Simulation summary

formula	space group	case	functional	result
ZrSn2Se4	Pbam	-	r²SCAN+rVV10	net moment 0.00 μB/atom
Ti4TaC4	C2/m	spin-orbit: if heavy	the Boltzmann equation for a metal (on r²SCAN's electron-phonon coupling, with PBEsol's spin-orbit correction)	phonon-limited resistivity at 300 K in r2SCAN, with any correction for spin-orbit coupling 21.39 μΩ cm; phonon-limited resistivity at 300 K along the best direction in r2SCAN, with any correction for spin-orbit coupling 17.98 μΩ cm; ratio of the highest to the lowest resistivity by direction in r2SCAN, with any correction for spin-orbit coupling 1.81; mean free path of electrons at 300 K in r2SCAN, with any correction for spin-orbit coupling 9.9 nm; Drude lifetime of the electrons at 300 K in r2SCAN, with any correction for spin-orbit coupling 22.5 fs; resistivity at 300 K of a square wire 8 nm wide in r2SCAN, with any correction for spin-orbit coupling 36.0 μΩ cm
Na2AuAs	Cmcm	-	r2SCAN meta-GGA	density 5.92 g/cm³; energy above competing phases -77 meV/atom; cohesive energy 2.70 eV/atom
GaZnAgS<sub>3</sub>	C222	temperature: 300, carriers: holes, doping: 19	r2SCAN meta-GGA	longitudinal modulus, as AMSET was given it 105 GPa
PdLa<sub>2</sub>BaO<sub>5</sub>	P4/mbm	-	Boltzmann equation in r²SCAN	share of the lattice thermal conductivity that is tunnelling between modes at 300 K by the Boltzmann equation in r2SCAN 17.02 %; ratio of the best direction's lattice thermal conductivity to the worst's at 300 K by the Boltzmann equation in r2SCAN 1.00; lattice thermal conductivity in its worst direction at 300 K by the Boltzmann equation in r2SCAN 2.58 W/(m K); mean width of the phonons, as a share of their frequency, in r2SCAN at 300 K 2.9 %; mean lattice thermal conductivity at 300 K by the Boltzmann equation in r2SCAN 2.58 W/(m K)
Fe<sub>11</sub>O<sub>12</sub>	P-1	-	derived from displacements and Berry phases for the dielectric response (r²SCAN+U)	lowest polar vibration 116 cm⁻¹
CuTiSiAs (102) surface	P4/nmm	-	r2SCAN meta-GGA	work function 4.40 eV
CsSbTeO<sub>6</sub>	Imma	-	r²SCANh	net moment 0.00 μB/atom
Y4Au3Ge	Pmm2	-	r2SCAN meta-GGA	root-mean-square Fermi velocity 4.07 10⁵ m/s; plasma frequency along a 4.15 eV; plasma frequency along b 2.79 eV; plasma frequency along c 1.18 eV
Fe7Co2	P-3m1	-	r²SCAN, for the best-conducting or the mean polarisation	energy of the lowest plasmon for the best-conducting or the mean polarisation 7.06 eV
Ir<sub>2</sub>Zr<sub>3</sub>Dy	Pmc2<sub>1</sub>	-	r2SCAN meta-GGA	energy of formation -0.79 eV/atom
Li5ReN4	Pmmn	-	r²SCANh	calculated band gap 4.04 eV